DFT results

With harmonic transition-state theory on optB88-vdW//rev-vdW-DF2, we obtain for CH₂C(CH)O* → CH₂C(C)O* + H* on Al/Ru-terminated RuAl(110) (remark: the same calculation in rev-vdW-DF2 missed its lab check on barriers) a log₁₀ of the forward rate constant kf (s⁻¹) at 200 °C of 5.7, a log₁₀ of the forward rate constant kf (s⁻¹) at 300 °C of 7.0, a log₁₀ of the forward rate constant kf (s⁻¹) at 400 °C of 8.0 and a common logarithm of the rate constant of the back reaction in s⁻¹ per site, at 300 °C and unit coverages of 6.4.